zinc-blende ZnSe [F-43m], Si_Zn center, charge +2, no free-carrier scattering, 1e20 defects/cm³, 300 K, relaxation-time approximation / PBEsol (partly with r2SCAN force constants) + T-matrix and Boltzmann transport (remark: the same calculation in r2SCAN missed its lab check on dopants that give free carriers; the defect's scattering is probably a little low) / ν at 50% cumulative κL: 1.1 THz / phonon mean free path Λ corresponding to a normalized cumulative thermal conductivity of 50%: 210 nm
ZrSi2 [Cmcm], C bound to the Zr vacancy, C next to 3 Si and 1 Zr, including the vacancy's formation, C taken from CH4 with release of H2, removed Zr referred to the pure element / r2SCAN+rVV10 on rescaled r2SCAN geometries (remark: not checked against measurements) / solution energy without ZPE correction: 6.43 eV / dissolution energy with r2SCAN zero-point correction: 5.88 eV
α-quartz SiO2(10-10) with 7.6 vicinal silanols per nm², after replacing 5.3 OH per nm² by Cl, reaction OH(surface) + HCl(g) → Cl(surface) + H2O(g), 1.31 nm² cell / HSE06//r2SCAN+rVV10 (remark: not checked against measurements) / mean ΔE_rxn from zero up to this coverage: 0.49 eV / ΔEr averaged over the coverage interval starting at 2.3 nm⁻² and ending at this coverage: 0.46 eV
zircon-type HfSiO4, P_Si-P_Si complex, charge 0, atom: P with 3 O at 1.57 to 1.59 Å and 1 Si at 2.31 Å, part of the defect / r²SCAN / ground-state Bader charge of P: 2.30 e
additional rhodium atom in the amorphous ZrSiO4 matrix, charge 0, mean over cells' lowest sites / HSE06 on r2SCAN geometries (remark: not checked against measurements; a learned potential made the glass) / solution energy relative to a free Rh atom: -2.18 eV
pristine Pt(111), ordered monolayer of the phosphonic acid C12H24F3O3P (R-PO(OH)2 → RPO3H* + ½ H2, R = 12,12,12-trifluorododecyl), 4.28 molecules per nm², 2 per cell / rev-vdW-DF2 (remark: this kind of calculation missed its lab check) / SAM thickness (uncoated surface's top atom to molecules' top atom, H atoms excluded): 16.3 angstrom
reaction 1/2 [ScCl3]2(g) + 5/2 SiH3CH3(g) → ScSi(s) + 3/2 SiCl2(g) + 5/2 H2(g) + 5/2 CH4(g) / ωB97M(2) with measured sublimation enthalpies and rev-vdW-DF2's formation energy of the solid (remark: the same calculation in ωB97M-V missed its lab check) / heat of reaction at 298 K (ΔH): 2.74 eV
monoclinic ZrO2 [P21/c], Cl_O-C_O complex, charge -2, spin 1/2, on the O site with 4 Zr at a mean 2.21 Å and the O site with 3 Zr at a mean 2.09 Å, about C1 symmetry, nucleus: C with 4 Zr at 2.13 to 2.21 Å, part of the defect, 4.83 Å from the atom with the most spin / HSE06 / A(¹³C) principal value (smallest in magnitude): -0.11 MHz / principal ¹³C hyperfine coupling constant of intermediate magnitude: -0.17 MHz / largest-magnitude principal value of the ¹³C hyperfine tensor: -0.38 MHz / core-polarization correction to the ¹³C Fermi-contact hyperfine coupling: 0.06 MHz
initially bare anatase TiO2(001), after replacing 5.5 O per nm² by 2 Br each, reaction O(surface) + Br2(g) → 2 Br(surface) + 1/2 O2(g), 1.28 nm² cell / RPBE//r2SCAN+rVV10 (remark: not checked against measurements; a rebuilt layer, which a real surface needn't reach; the starting surface has a lower form) / mean ΔE_rxn from zero up to this coverage: 0.53 eV
NH2 adsorbed on β-Si3N4(0001) with 6.0 Si-H and 6.0 NH per nm², coverage 0.67 per nm², reacted: its N on 1 Si, H came loose from the slab, and in the surface 1 Si-H bond opened / ωB97M-V//r2SCAN+rVV10 (remark: not checked against measurements; other products may be lower) / energy change on reactive adsorption of the gas-phase molecule (negative if exothermic): -0.84 eV
gaseous InMe2(NMe3), name: dimethyl(trimethylamine)indium / G0W0@ωB97X-D3(BJ)//ωB97X-D3(BJ) (remark: not checked against measurements) / ionization energy of occupied level 13, counted from the highest, degenerate levels grouped: 16.7 eV / ionization energy of occupied level 14, counted from the highest, degenerate levels grouped: 17.0 eV / ionization energy of occupied level 15, counted from the highest, degenerate levels grouped: 20.5 eV / ionization energy of occupied level 16, counted from the highest, degenerate levels grouped: 20.8 eV / ionization energy of occupied level 17, counted from the highest, degenerate levels grouped: 22.7 eV / ionization energy of occupied level 18, counted from the highest, degenerate levels grouped: 22.9 eV
Ga/Ni(111) (single adatom) / transition-state theory on RPBE (remark: the same calculation in r2SCAN+rVV10 missed its lab check on barriers; only a scale, as the barrier is under 3 kT) / site-to-site jump frequency per path along the easiest direction at 25 °C: 1.7e+11 s⁻¹ / site-to-site jump frequency per path along the easiest direction at 100 °C: 2.6e+11 s⁻¹ / site-to-site jump frequency per path along the easiest direction at 250 °C: 4.2e+11 s⁻¹ / site-to-site jump frequency per path along the easiest direction at 400 °C: 5.6e+11 s⁻¹
amorphous multicomponent oxide with In, Ga and Zn cations in a mole ratio of 2:3:1, O atom (neighbours Ga at 1.87 Å (which has 4 O), In at 2.10 Å (4 O), In at 2.25 Å (6 O); 3.1 Å from the defect) at an O vacancy with one H 3.3 Å away (charge 0; as H on metal; the missing O was bonded to 2 In, 1 Ga and 1 Zn; the metals nearest to the vacant site are In at 1.9 Å, In at 2.0 Å, In at 2.6 Å, In at 2.8 Å and Ga at 3.4 Å) / LAK on r2SCAN geometries (remark: not checked against measurements; a learned potential made the glass; this form is never the stable one in HSE06) / contact hyperfine parameter for O-17: -76.0 MHz / smallest-magnitude principal value of the ¹⁷O hyperfine tensor: -60.0 MHz / principal ¹⁷O hyperfine coupling constant of intermediate magnitude: -60.0 MHz / principal value of A(¹⁷O) with the largest magnitude: -108 MHz
amorphous In-Ga mixed oxide with a molar In-to-Ga ratio of 1:5, Ga atom (bonded to 4 O at 1.82 to 1.90 Å) (the higher in coupling of 2 such), defect-free, quenched sample 7 / r2SCAN with semicore states (remark: such values missed their lab check; a learned potential made the glass) / C_Q(⁷¹Ga): 25.0 MHz
TaAl3 [I4/mmm], D022 structure, in compression along [001], other stresses relaxed / r²SCAN / transverse strain ε⊥ orthogonal to [100] and the load under an applied compressive strain of 0.8%: 0.1 % / transverse strain ε⊥ orthogonal to [100] and the load under an applied compressive strain of 2%: 0.3 % / transverse strain ε⊥ orthogonal to [100] and the load under an applied compressive strain of 4%: 0.7 % / transverse strain ε⊥ orthogonal to [100] and the load under an applied compressive strain of 6%: 1.2 % / transverse strain ε⊥ orthogonal to [100] and the load under an applied compressive strain of 8%: 1.8 % / transverse strain ε⊥ orthogonal to [100] and the load under an applied compressive strain of 10%: 2.5 %
Si2CN4 [Aea2], La_C center / HSE06 (remark: a further charge may be stable; not checked against measurements) / most positive thermodynamically stable charge state: 3 e
amorphous Ta50N32O18 with one Ta atom replaced by Re, mean over sites / RPBE on r2SCAN geometries (remark: not checked against measurements; a learned potential made the glass; only 2 sites gave a value; sites were chosen for an easy hop of the host's atom) / impurity–vacancy binding energy with a neighboring V_Ta (positive values mean attraction): -0.07 eV / ΔEa vs Ta self-diffusion, vacancy hop (barrier difference − binding): 0.96 eV
lone Mo adatom on the Pt-alloyed Al(111) surface, with Pt in 25% of top-layer sites / r2SCAN+rVV10 (remark: this method missed its lab check on metal adatoms; the added element's arrangement is assumed; one such structure, met by chance) / adsorption energy referenced to the free atom, for the incorporated or reconstructed state: -6.287 eV
O/Mo(110) (2×1), θ = 0.5 ML, threefold-hollow adsorption, one impact of a neutral 50 eV Ar atom, incident at 75° from the normal, on a line that passes 1.77 Å from O 1.1 Å above the top and 0.94 Å from O 1.1 Å above the top, slab at 0 K, at the moment of the greatest force on the projectile / r2SCAN molecular dynamics (remark: one trajectory, not a mean) / total force on the impinging particle: 12.6 eV/Å / projectile distance to the closest oxygen atom: 1.84 angstrom / signed depth of the projectile from the uppermost host atom (positive downward): -2.49 angstrom / E_kin of the projectile: 42.31 eV
thermal ALD of CuAl on Al/Cu-terminated η2-CuAl(001) (axes b < c < a) from [Cu(iPr-amd)]2, then AlCl3, then H2, doses: 10 Pa for 2 s then 100 Pa for 10 s then 100 Pa for 10 s, with 5 s purges, iPr-amd: N,N'-diisopropylacetamidinate / a mean-field microkinetic model on optB88-vdW//rev-vdW-DF2 (worse than guessing on published processes) (remark: this model missed its lab check; growth from the precursor alone may be false; the precursor already loosens a ligand as it lands; the model has no sink for the precursor's carbon, so any that stays limits growth; saturation is unsure, as dense layers rebuild the surface; no growth of CuAl, with solid C favoured; that may be false, as this functional puts deposition too far uphill) / net GPC (Al, 200 °C): -0.013 atoms/nm² / net GPC (Cu, 200 °C): -0.012 atoms/nm² / net GPC (Al, 300 °C): 0.00 atoms/nm² / net GPC (Cu, 300 °C): 0.0059 atoms/nm²
O vacancy with added NH near the interface of SiO2 on Si(001) (model 2), 5.2 Å into the amorphous SiO2 from interface 1 / r²SCAN (remark: one site in one model; not checked against measurements) / binding energy with respect to a gas-phase NH radical, positive when bound, with charge q = 0 before and after: 6.85 eV / binding energy relative to the gas-phase NH radical (positive when bound), Fermi energy at the VBM of Si: 6.85 eV / energy released on binding a free NH radical, Fermi level at the middle of the Si band gap: 6.85 eV / NH-radical binding energy, positive if bound, Fermi level at the conduction-band bottom of Si: 6.85 eV
asymmetric Σ17 61.9° (1 -5 5)/(-7 -1 1) GB in fluorite-type CoSi2 with interstitial C, site ranked 3 of 107 from the most stable by a learned potential, 0.99 solute atoms per nm² / GGA-PBEsol (remark: not checked against measurements; may depend on the cell's size) / segregation energy (segregated site minus most favorable site in bulk CoSi2): -0.36 eV
diamond cubic Si [Fd-3m], Te_Si-Au_Si complex, charge +1, spin 1, about C3v symmetry, nucleus: Si with 4 Si at 2.35 to 2.36 Å, 7.71 Å from the atom with the most spin, mean of 6 alike / HSE06 (remark: the ground state is unsure; the isotropic part lacks core polarization) / ²⁹Si A-tensor principal component of least magnitude: -2.31 MHz / ²⁹Si hyperfine parameter A2 (principal values ordered by magnitude): -2.44 MHz / ²⁹Si HF tensor principal value Aii (largest in magnitude): -5.47 MHz
tetragonal GeO2, Ru_Ge center, charge 0, spin 1, about D2h symmetry, nucleus: Ge with 6 O at 1.88 to 1.91 Å, 3.44 Å from the atom with the most spin, mean of 4 alike / HSE06 (remark: the isotropic part lacks core polarization) / isotropic component of the germanium-73 hyperfine tensor: 1.02 MHz / ⁷³Ge anisotropic hf coupling A_aniso (A∥ = A_iso + 2A_aniso): -0.04 MHz
rutile TiO2 supercell (16 formula units) with 1 Sc and 1 V substituting for Ti atoms, lowest arrangement found, stress-free, space group Cm, the ideal rutile cell's axes a ≤ b / PBEsol on r2SCAN+rVV10 geometries (remark: this method missed its lab check) / electronic dielectric constant along a: 7.19 / electronic dielectric constant ε∞ along b: 7.19 / high-frequency dielectric constant along c: 8.48
O vacancy with added 2 H near the interface of Al2O3 on 4H-SiC(0001), 0.8 Å into the amorphous Al2O3 from interface 1, the Si face, (0001), of 4H-SiC against Al2O3 / HSE06 (remark: one site in one model; a lower structure may be missing; not checked against measurements) / energy released on binding 2 free H atoms at constant charge +2: 5.91 eV / binding energy (positive if bound) relative to 2 free H atoms (Fermi level at the VBM of 4H-SiC): 5.91 eV
HfO2 [Pca21], W on Hf's site, charge -1, spin 3/2, about C1 symmetry, nucleus: Hf with 7 O at 2.04 to 2.23 Å, 3.41 Å from the atom with the most spin / PBEsol on HSE06 geometries (remark: hardly checked against measurements for such a metal; the electron may be partly the host's own; the isotropic part lacks core polarization) / isotropic component of the ¹⁷⁷Hf hyperfine tensor: 5.35 MHz / ¹⁷⁷Hf anisotropic hyperfine parameter b (A∥ = a + 2b): 0.19 MHz
Cl occupying the oxygen site in underdense a-InGaZnO4 (ρ = 5.53 g cm⁻³), at an O site originally bonded to Ga at 1.86 Å, Zn at 1.94 Å, In at 2.32 Å, In at 2.40 Å / HISS (remark: a learned potential made the glass; not checked against measurements; one site in one model; one of its charges may have a lower form; the ion has left its site, so it's more like an interstitial near a neutral vacancy; includes a lasting rearrangement of the glass; a lower form of another sort isn't counted) / Ec − ε(+1/−1): 0.00 eV
gaseous Sn(NMe2)3, name: tris(dimethylamido)tin / binary-encounter-Bethe (BEB) theory on Hartree-Fock orbitals with an ωB97M-V threshold (remark: this method missed its lab check) / peak electron-impact total ionization cross section (TICS): 27.1 Å²
Nb2O5 (amorphous), one triplet O2 molecule, at one cell's bottleneck, in a ring of 5 Nb and 5 O atoms, centred 2.16 Å from the nearest atom of the undisturbed glass, closest contact O to O 2.47 Å, at the transition state / r2SCAN+rVV10 (remark: a learned potential made the glass; the search can miss sites where the gas takes an electron or reacts) / maximum guest harmonic frequency in the frozen-host approximation: 1590 cm-1 / ω_harm of the guest (2nd highest mode, fixed host): 290 cm-1 / 3rd highest harmonic vibrational wavenumber of the guest in the rigid glass: 280 cm-1 / ω_harm of the guest (4th highest mode, fixed host): 260 cm-1 / ω_harm of the guest (5th highest mode, fixed host): 250 cm-1
the reaction Rh(MeCp)(chd)* + O* → Rh(cyclo[CH2CHCHCHCHCH])(MeCp)* + OH* on Rh(111), chd: 1,3-cyclohexadiene / harmonic transition-state theory on rev-vdW-DF2 (remark: this method missed its lab check on barriers; an adsorbate's ring lies on the surface, and has nearly left its metal) / log10 of the backward rate constant in site⁻¹ s⁻¹ at 300 °C and unit coverages: -14.6
GaSb:C (F-43m, N_C = 5.5×10²⁰ cm⁻³, 3.12% of Sb sites), periodic array of neutral dopants, at the undoped r2SCAN+rVV10 lattice, no spin-orbit coupling / r²SCAN (remark: the same calculation in HSE06 missed its lab check) / calculated bandgap shift of the undoped host with the same number of holes and a uniform compensating background: 0.001 eV / optical bandgap increase of the undoped host with as many holes in a homogeneous neutralizing background: 0.487 eV / m*_opt (undoped host + jellium, same hole concentration): 0.321 m_e / unscreened plasma energy of the undoped host at the same hole concentration with a jellium background: 1.54 eV